Simulation summary

| crystal | space group | system | theory | calculated energy gap [eV] |
|---|---|---|---|---|
| In2Pt3W | P4/mmm, tetragonal | on the lattice of WNi3In2 | LDA | 0.00 |
| ScYN2 | Cmmm, orthorhombic | - | HSEsol+SOC | 0.91 |